When the reaction Ru(cyclo[C(CHCH3)CHCHCHCHCH])(chd)* → Ru(chd)* + cyclo[C(CHCH3)CHCHCHCHCH]* on Ru(10-11) (chd: 1,3-cyclohexadiene) is calculated with harmonic transition-state theory on optB88-vdW//rev-vdW-DF2 (remark: the same calculation in rev-vdW-DF2 missed its lab check on barriers; no saddle, and the path may rise further), the log10 of the forward rate constant in s⁻¹ at 200 °C is 8.8, the log10 of the forward rate constant in s⁻¹ at 300 °C is 9.4, the log10 of the forward rate constant in s⁻¹ at 400 °C is 9.9 and the log10 of the backward rate constant in site⁻¹ s⁻¹ at 300 °C and unit coverages is 5.7.
When the reaction Mo(acac)2* + O* → Mo(CH3C(O)CC(CH3)O)(acac)* + OH* on Mo(110) (acac: acetylacetonate) is calculated with harmonic transition-state theory on RPBE//rev-vdW-DF2 (remark: the barrier may be too low, as DFT didn't follow the whole path), the common logarithm of the rate constant of the forward reaction in s⁻¹ per site, at 200 °C and unit coverages is -5.0, the common logarithm of the rate constant of the forward reaction in s⁻¹ per site, at 300 °C and unit coverages is -2.0, the common logarithm of the rate constant of the forward reaction in s⁻¹ per site, at 400 °C and unit coverages is 0.1 and the log10 of the backward rate constant in site⁻¹ s⁻¹ at 300 °C and unit coverages is 1.5.